At the DFT (r2SCAN) level, rhombohedral Ba2SrV2O8 (R-3m) shows a magnetization M of 0.00 μB per atom.